Task: estimate the EAM (force field) result for CoAl4 (R-3m) (remark: doubtful: it relaxed to a cell whose proportions differ from the given one's by over 8%; without LO-TO splitting).
Answer: highest optical phonon frequency at Γ 291 cm-1

Task: estimate the SevenNet-0 (machine-learned potential) result for Hg4SSe3 (Pm) (remark: without LO-TO splitting).
Answer: highest optical phonon frequency at Γ 223 cm-1

Q: What does MACE-MPA-0 (machine-learned potential) give for Ca₂BiNbO₆ (P4/mmm) (remark: without LO-TO splitting)?
A: The highest optical phonon frequency at Γ is 687 cm-1.

Q: What does r2SCAN give for B2NP (P-4m2) (remark: without LO-TO splitting)?
A: The highest optical phonon frequency at Γ is 922 cm-1.

Task: estimate the PBE result for KCo₂In₉ (P6/mmm) (external pressure of 0.5 GPa) (remark: without LO-TO splitting).
Answer: highest optical phonon frequency at Γ 244 cm-1

Task: estimate the PBE+D3(BJ) result for MgZnCl₄ (C2/m) (+1.6% (100) biaxial strain) (remark: without LO-TO splitting).
Answer: highest optical phonon frequency at Γ 312 cm-1

Task: estimate the SevenNet-l3i5 (machine-learned potential) result for Li₃VTe₃S (R3m) (remark: without LO-TO splitting).
Answer: highest optical phonon frequency at Γ 471 cm-1

Q: What does EAM (force field) give for ZrCo₂ (Fd3̄m) (remark: without LO-TO splitting)?
A: The highest optical phonon frequency at Γ is 378 cm-1.